DFT results

1. orthorhombic Rb$_2$Na$_2$MgZn$_3$As$_4$ (space group Fmm2): r²SCAN energy of mixing from RbNaMg2As2 and RbNaZn2As2 in the P4mm structure -2.160 meV/atom
2. orthorhombic Rb$_2$Na$_2$Mg$_3$ZnAs$_4$ (space group Fmm2): r²SCAN energy of mixing from RbNaMg2As2 and RbNaZn2As2 in the P4mm structure -0.635 meV/atom